First-principles data

SevenNet-0 (machine-learned potential) predicts that Ba$_2$Mn$_3$O$_5$ (space group Immm, No. 71) has an isotropic shear modulus μ (Hill approximation) of 36.89 GPa, an E$_{VRH}$ of 95.71 GPa, a Poisson's ratio (Voigt–Reuss–Hill average) of 0.297, a v$_L$ (polycrystal) of 4.816 km/s, a S-wave velocity of the polycrystalline material of 2.588 km/s and an elastic Debye temperature θ$_D$ of 343.9 K.
MACE-MPA-0 (machine-learned potential) gives NiAg$_6$Al (space group P4/mmm, No. 123) an isotropic shear modulus μ (Hill approximation) of 28.11 GPa, an E$_{VRH}$ of 76.46 GPa, a c$_{11}$ of 108.4 GPa, a c$_{12}$ of 83.50 GPa, a c$_{13}$ of 81.34 GPa and a c$_{33}$ of 111.5 GPa.
PET-OMat-S (machine-learned potential) gives ZnPbTeO$_6$ (space group P312, No. 149) an isotropic shear modulus μ (Hill approximation) of 59.53 GPa, an E$_{VRH}$ of 151.8 GPa, a c$_{11}$ of 208.7 GPa, a c$_{12}$ of 91.58 GPa, a c$_{13}$ of 69.24 GPa and a c$_{33}$ of 152.8 GPa.
PET-OMat-S (machine-learned potential) predicts that RhCo3 (space group Imm2) has an isotropic shear modulus μ (Hill approximation) of 91.61 GPa, an E$_{VRH}$ of 225.1 GPa, a Poisson's ratio (Voigt–Reuss–Hill average) of 0.229, a v$_L$ (polycrystal) of 5.149 km/s, a S-wave velocity of the polycrystalline material of 3.054 km/s and an elastic Debye temperature θ$_D$ of 442.0 K.
SG4 predicts that Ti$_6$Ga$_2$Se (space group Fm$\bar{3}$m, No. 225) has an isotropic shear modulus μ (Hill approximation) of 39.95 GPa, an E$_{VRH}$ of 107.3 GPa, a c$_{11}$ of 159.3 GPa, a c$_{12}$ of 90.66 GPa and a c$_{44}$ of 44.18 GPa.
PET-OMat-S (machine-learned potential) gives YMnIn (space group C2/m, No. 12) an isotropic shear modulus μ (Hill approximation) of 24.74 GPa, an E$_{VRH}$ of 66.57 GPa, a Poisson's ratio (Voigt–Reuss–Hill average) of 0.345, a v$_L$ (polycrystal) of 3.964 km/s, a S-wave velocity of the polycrystalline material of 1.926 km/s and an elastic Debye temperature θ$_D$ of 231.8 K.
PBEsol predicts that CaAl$_2$As$_2$ (space group R$\bar{3}$m, No. 166) has an isotropic shear modulus μ (Hill approximation) of 39.72 GPa, an E$_{VRH}$ of 98.15 GPa, a c$_{11}$ of 125.5 GPa, a c$_{12}$ of 29.99 GPa, a c$_{13}$ of 34.61 GPa and a c$_{33}$ of 108.3 GPa.
PET-OMat-S (machine-learned potential) gives YSc$_2$AlN$_4$ (space group C2/m, No. 12) an isotropic shear modulus μ (Hill approximation) of 121.3 GPa, an E$_{VRH}$ of 298.0 GPa, a Poisson's ratio (Voigt–Reuss–Hill average) of 0.229, a v$_L$ (polycrystal) of 8.617 km/s, a S-wave velocity of the polycrystalline material of 5.111 km/s and an elastic Debye temperature θ$_D$ of 742.2 K.